DFT results

When Al-doped 4H-SiC (10^18.9 cm⁻³) grown at 1525 °C with an anion share of 1 is calculated with VASP (PBEsol with hybrid band edges), the log10 p (cm^-3) is 16.55, the E_A − E_V is 0.354 eV, the log10 of the compensating charge concentration in cm⁻³ is 15.28 and the dopant chemical potential relative to saturation is -0.251 eV.
When three-coordinate oxygen vacancy neighboring magnesium in the polar HfO2 polymorph at a relative chemical potential Δμ(O) of −2 eV is calculated with VASP (PBEsol, Makov-Payne), the thermodynamic trap depth for the first electron is 1.06 eV, the first-electron relaxation energy is 1.04 eV, the correlation energy (U) is 0.339 eV and the E_bind is 1.67 eV.
When the (112) surface of ThIrSi3 in I4mm is calculated with r²SCAN+rVV10, the surface energy per unit area is 1.6 J/m².
We ran r²SCAN on NaTlCdF6 in I4mm and found that its volumetric mass density is 6.35 g/cc, its decomposition energy (negative if stable) is 47 meV per atom and its E_coh is 3.40 eV atom⁻¹.
When ReIrSi3 in P-4c2 is calculated with r²SCAN, the atomic volume is 14 Å3/atom.
When the (101) surface of TaON in I41md is calculated with r²SCAN, the surface energy per unit area is 1.1 J/m².
We ran Quantum ESPRESSO (PBE, charged gate) on H|Ge1Si1|H at −0.7% strain with 15×10¹² electrons per cm² and found that its bandgap Stark shift is 61 meV, its gate voltage V_g is 2.41 V and its SiO₂-equivalent thickness of the total gate capacitance is 1.68 nm.
We ran r²SCAN on NaIr2As2 in I4/mmm and found that its formation energy from the elements is -0.4 eV atom⁻¹.